Crystal; System; Functional; Remark; Result
bare Cu(111) surface; "Co(CO)3(NO) adsorbed on a full inhibitor layer of butanethiol (bound by BuSH → C4H9S* + ½ H2; 6.1 per nm²), less one molecule per cell,, 1.48 nm² cell"; r2SCAN+rVV10; -; "nearest-neighbour distance from the molecule's O to inhibitor H 2.65 Å; elevation of the precursor's Co above the highest non-hydrogen atom of the undisturbed layer 1.5 Å; net Bader charge on the adsorbed molecule -0.09 e"
amorphous HfO2 with 6.7 OH per nm²; reaction O-H* + SiMe2(nOct)(NMe2) → O-SiMe2(nOct)* + HNMe2 (SiMe2(nOct)(NMe2) = (dimethylamino)dimethyl(octyl)silane), 2.39 nm² cell, gas at 10 Pa; transition-state theory on ωB97M-V//r2SCAN+rVV10; "not checked against measurements; one patch of a glass that a learned potential made"; "Arrhenius-form activation energy for release of the gaseous product from the surface at 250 °C 0.62 eV; log10 of the desorption rate constant of the gaseous product in s⁻¹ at 250 °C 10.3"
bare Ru(0001) surface; "reaction [C6H5S]* + Ru(EtCp)2 → EtCp* + [C6H5S]Ru(EtCp)* (Ru(EtCp)2 = bis(ethylcyclopentadienyl)ruthenium) at a full inhibitor layer of benzenethiol (bound by PhSH → C6H5S* + ½ H2; 1.9 per nm²), 1.57 nm² cell, gas at 10 Pa"; transition-state theory on rev-vdW-DF2//r2SCAN+rVV10; "not checked against measurements; from a constrained structure, not a true saddle; with estimated vibrations"; log10 of the surface reaction rate constant relative to the adsorbed state, k in s⁻¹, T = 250 °C -21.0
bare Mo(110) surface; "reaction MoO2Cl2 → MoO2Cl* + Cl* at a full inhibitor layer of benzenethiol (bound by PhSH → C6H5S* + ½ H2; 2.0 per nm²), less one molecule per cell,, 1.54 nm² cell, gas at 10 Pa"; transition-state theory on rev-vdW-DF2//r2SCAN+rVV10; "not checked against measurements; an upper limit; with estimated vibrations"; log10 of the reactive sticking coefficient at 400 °C 0.0
clean TiN(100) surface; "reaction MoCl5 → MoCl4* + Cl* at a full inhibitor layer of octylphosphonic acid (bound by OctPO3H2 → PC8H18O3* + ½ H2; 5.0 per nm²), less one molecule per cell,, 1.78 nm² cell"; r2SCAN+rVV10; "not checked against measurements; an unconfirmed saddle"; "ΔE_TS (vs. separated reactants) -1.27 eV; change in transition-state energy due to the inhibitor (inhibited − uninhibited, most favorable site on each) 4.36 eV"
bare W(110) surface; "MoO2Br2 adsorbed on a full inhibitor layer of (dimethylamino)trimethylsilane (bound by SiMe3(NMe2) → SiC5H14N* + ½ H2; 2.0 per nm²), less one molecule per cell,, 1.48 nm² cell"; optB88-vdW//r2SCAN+rVV10; not checked against measurements; energy change on adsorption of the intact molecule (negative if bound) -4.72 eV
amorphous SiO2 with 4.1 OH per 100 Å² of surface; "reaction O-H* + Mn(iPr-amd)2 → O-Mn(iPr-amd)* + HiPr-amd (Mn(iPr-amd)2 = bis(N,N'-diisopropylacetamidinato)manganese) at a full inhibitor layer of (dimethylamino)trimethylsilane (bound by SiMe3(NMe2) + H* → SiC3H9* + C2H7N; 2.8 per nm²), 1.45 nm² cell"; rev-vdW-DF2//r2SCAN+rVV10; "not checked against measurements; a higher saddle may lie on the way; one patch of a glass that a learned potential made; the slab has a lower form"; "ΔE_TS (vs. separated reactants) 2.58 eV; reaction barrier from the adsorbed state 3.34 eV"
a-Si3N4 with 4.3 NH2/nm² and 4.3 NH/nm²; "reaction N-H* + Ru(EtCp)2 → N-Ru(EtCp)* + EtCpH (Ru(EtCp)2 = bis(ethylcyclopentadienyl)ruthenium) at a full inhibitor layer of (3-aminopropyl)triethoxysilane (bound by APTES → SiC9H22NO3* + H*; 1.7 per nm²), 1.16 nm² cell, gas at 10 Pa"; transition-state theory on rev-vdW-DF2//r2SCAN+rVV10; "not checked against measurements; an unconfirmed saddle; its edge-sharing tetrahedra may be unusually reactive; one patch of a glass that a learned potential made; the reference layer relaxed to a lower form; the separated products may be too high; the slab has a lower form; with estimated vibrations"; "log10 of net reaction events per site per second at 150 °C, disregarding competing reactions -24.4; log10 of net reaction events per site per second at 250 °C, disregarding competing reactions -20.1; log10 of net reaction events per site per second at 350 °C, disregarding competing reactions -17.0"